Computed values

[HSE06 on r2SCAN geometries] am-InGaZnO4, O atom (bonded to 2 In and 2 Ga; to 1 In and 2 Ga without the defect; 3.42 Å from the defect) at interstitial H (charge -1; as a hydroxyl; nearest metals Ga at 2.4 Å, In at 2.6 Å, Ga at 2.7 Å, Zn at 2.8 Å and In at 3.3 Å) (remark: such values missed their lab check; a learned potential made the glass; it may ionize in a larger cell; metals trap two of the electrons, and in HSE06 such forms are almost never as stable as charge +1): ¹⁷O quadrupole coupling C_Q (eQV_zz/h) = -4.20 MHz
[LAK on r2SCAN geometries] a-InGaZnO (In:Ga:Zn = 3:1:1), O atom (bonded to 3 In; 1.73 Å from the defect) at interstitial H (charge -1; as a hydroxyl; nearest metals In at 2.4 Å, In at 2.5 Å, In at 2.9 Å, Ga at 2.9 Å and Ga at 3.3 Å) (remark: such values missed their lab check; a learned potential made the glass; metals trap two of the electrons, and in HSE06 such forms are almost never as stable as charge +1; the sign means little, as η is near 1): ¹⁷O quadrupole coupling C_Q (eQV_zz/h) = 1.28 MHz
[r2SCAN meta-GGA] a-InGaZnO (In:Ga:Zn = 2:1:1), O atom (bonded to 3 In; 3.22 Å from the defect) at interstitial H (charge -1; as a hydroxyl; nearest metals In at 2.5 Å, In at 2.7 Å, Zn at 2.7 Å, In at 2.8 Å and Ga at 3.0 Å) (remark: such values missed their lab check; a learned potential made the glass; metals trap two of the electrons, and in HSE06 such forms are almost never as stable as charge +1; includes a lasting rearrangement of the glass): ¹⁷O quadrupole coupling C_Q (eQV_zz/h) = 5.25 MHz, electric field gradient asymmetry parameter = 0.68
[HSE06 on r2SCAN geometries] amorphous In-Ga-Zn oxide (In:Ga:Zn = 1:4:1), O atom (bonded to 1 In and 2 Ga at 1.82 to 2.07 Å), defect-free, quenched sample 1 (remark: such values missed their lab check; a learned potential made the glass): ¹⁷O quadrupole coupling C_Q (eQV_zz/h) = 6.61 MHz
[LAK on r2SCAN geometries] amorphous In-Ga-Zn oxide (In:Ga:Zn = 1:1:2), O atom (bonded to 3 In and 1 Zn; 3.22 Å from the defect) at interstitial H (charge -1; as a hydroxyl; nearest metals Zn at 2.4 Å, Zn at 2.5 Å, In at 2.7 Å, Zn at 2.8 Å and Zn at 3.3 Å) (remark: such values missed their lab check; a learned potential made the glass; metals trap two of the electrons, and in HSE06 such forms are almost never as stable as charge +1; includes a lasting rearrangement of the glass): ¹⁷O quadrupole coupling C_Q (eQV_zz/h) = 1.43 MHz
[r2SCAN meta-GGA] amorphous In-Ga-Zn oxide (In:Ga:Zn = 2:2:1), O atom (bonded to 1 In, 1 Ga and 2 Zn at 1.83 to 2.21 Å), defect-free, quenched sample 6 (remark: such values missed their lab check; a learned potential made the glass): ¹⁷O quadrupole coupling C_Q (eQV_zz/h) = -3.71 MHz, electric field gradient asymmetry parameter = 0.77
[r2SCAN meta-GGA] amorphous In-Ga-Zn oxide (In:Ga:Zn = 4:2:3), O atom (bonded to 2 In and 1 Ga; 3.63 Å from the defect) at an O vacancy (charge 0; the missing O was bonded to 2 In and 2 Zn; nearest metals In at 1.7 Å, In at 2.2 Å, Zn at 2.2 Å, Zn at 2.6 Å and In at 3.4 Å) (remark: such values missed their lab check; a learned potential made the glass): ¹⁷O quadrupole coupling C_Q (eQV_zz/h) = -3.68 MHz, electric field gradient asymmetry parameter = 0.61
[HSE06 on r2SCAN geometries] a-InGaZnO (In:Ga:Zn = 3:1:2), O atom (bonded to 2 Ga and 2 Zn; 3.57 Å from the defect) at an O vacancy holding two H (charge 0; as two H on metals; the missing O was bonded to 2 In, 1 Ga and 1 Zn; nearest metals In at 2.1 Å, In at 2.1 Å, Ga at 2.3 Å, Zn at 2.8 Å and Ga at 3.3 Å) (remark: such values missed their lab check; a learned potential made the glass; includes a lasting rearrangement of the glass): ¹⁷O quadrupole coupling C_Q (eQV_zz/h) = -3.69 MHz